DFT results

Compound, Symmetry, Functional, Remark, E_form [eV per atom]
monoclinic ordered Cs0.5K0.5O, No. 15, LAK, doubtful: it includes the strain energy of another functional's geometry, -1.22
tetragonal Ba4Si3O10, No. 139, SOGGA11, doubtful: it includes the strain energy of another functional's geometry, -2.13
rhombohedral InScTe2, No. 166, r2SCAN+rVV10, -, -1.00
Be3Hg3SeTe5, P3m1, SCAN+rVV10, -, -0.24
tetragonal In6NiCuPd8, No. 139, SOGGA, doubtful: it includes the strain energy of another functional's geometry, -0.42
monoclinic SnSrSb2O8, No. 12, SevenNet-l3i5 (machine-learned potential), -, -1.60
monoclinic ordered Sr0.5Ca0.5PdCd2Si, No. 5, r2SCAN+SOC, doubtful: it includes the strain energy of another functional's geometry, -0.40
Co3In2, P-3m1, HSE, doubtful: it includes the strain energy of another functional's geometry, -0.01
tetragonal La5CaS8, No. 82, GGA-PBEsol, -, -2.25
monoclinic Bi2AuS3F, No. 11, GGA-PBEsol, -, -0.58
Li2SnGeSe4, Cm, SCAN+rVV10, doubtful: it includes the strain energy of another functional's geometry, -0.75
BaLi2SiS3Se, P1, SG4, -, -1.32
tetragonal Hg2GePbP4, No. 82, GGA-PBEsol, -, 0.09
hexagonal Zr6GeSb2, No. 190, GGA-PBEsol, -, -0.70
monoclinic Si2H4O2SSe, No. 7, r2SCAN+D3(BJ), -, -0.50
AlPd3, Pm-3m, GGA-PBEsol, -, -0.63
orthorhombic Ga6N3P2As, No. 25, vdW-DF-C09, doubtful: it includes the strain energy of another functional's geometry, -0.35
rhombohedral Bi2BaO4, No. 166, rev-vdW-DF2, -, -1.81
CdHgZn3Te5, R3m, r2SCAN-L, doubtful: it includes the strain energy of another functional's geometry, -0.43
tetragonal Ru2BiKO6, No. 123, SevenNet-l3i5 (machine-learned potential), -, -1.03
trigonal discandium carbide (Sc2C), No. 164, r²SCAN, -, -0.58
orthorhombic ordered Mg0.25Zn0.75S0.25Te0.75, No. 38, r²SCAN, -, -0.69
Cd5HgSSe5, R3, GGA-PBEsol, -, -0.50
Ir2P3N, P21, r²SCAN, -, -0.42